How well do first-principles methods describe AlSeI (P21/m)?

Density. Calculations give 3.97 g/cm³ with r2SCAN+rVV10. Experiment gives 3.3 g/cm³ (monoclinic).